Calculated properties

compound	case	functional	mean distance from Mg to 4 N neighbours (for the defect's Mg) [Å]
gallium nitride	In substituting for Ga next to Mg substituting for Ga, defect charge -1, Cs point symmetry	HSE06 at r2SCAN's lattice	2.033